[HSE06@PBE] B1 sodium hydride, (001) face, 9.6 Å thick film: theoretical E_g (direct) = 4.948 eV
[HSE06] Zr2N2O [C2/m], (100) surface, 9.5 Å film: surface formation energy = 1.0 J m⁻²